Q: What does SevenNet-l3i5 (machine-learned potential) give for V_O^0 (site 2 of 4) in monoclinic CaNbSi2O7 (#5) (33-atom supercell, referenced to the pure elements)?
A: The energy of formation is 5.41 eV.

Q: What does PET-OMat-S (machine-learned potential) give for B_i^0 in cubic Co7Al (#225) (Al-rich limit, 32-atom supercell)?
A: The energy of formation is 0.49 eV.

Q: What does MACE-MPA-0 (machine-learned potential) give for a neutral Zn vacancy in SrZnC2N4 (P21/m) (32-atom cell, from the pure elements)?
A: The energy of formation is 3.28 eV.

Q: What does r²SCAN+D3(BJ)-ATM give for a neutral Zr vacancy (site 1 of 3) in Zr5N2 (P-1) (28-atom cell, N-rich)?
A: The energy of formation is 2.28 eV.

Task: estimate the HSE result for V_O^0 (site 3 of 4) in monoclinic MgZrNb2O8 (#3) (48-atom supercell, referenced to the pure elements).
Answer: energy of formation 6.44 eV

Task: estimate the AM05 result for v_Ge^0 in tetragonal TiVGe (#139) (30-atom supercell, referenced to the pure elements) (remark: doubtful: it includes the strain energy of another functional's geometry).
Answer: energy of formation 4.07 eV

Q: What does r²SCAN give for V_Sr^0 (site 2 of 2) in orthorhombic Sr4RuGaO8 (#65) (28-atom supercell, referenced to the pure elements) (remark: not the ground state)?
A: The energy of formation is 8.14 eV.

Task: estimate the r²SCAN+rVV10 result for H_i^0 in monoclinic Hf4TaSe10 (#12) (30-atom supercell, referenced to the pure elements).
Answer: energy of formation 0.63 eV